Calculated properties

Ta₄Al₂CN (space group P-3m1); r2SCAN; phonon-limited in-plane resistivity ρ_ab at 300 K 14.66 micro-ohm cm; c-axis resistivity due to electron-phonon scattering at 300 K 78.01 micro-ohm cm; total EPC strength λ 0.298; average distance an electron travels between collisions at 300 K 10.39 nm
In₄Al₄SbAs₇ (space group R3m); PET-MAD-S 1.6 (machine-learned potential) (remark: without LO-TO splitting); maximum zone-center phonon frequency (no LO-TO splitting) 373 1/cm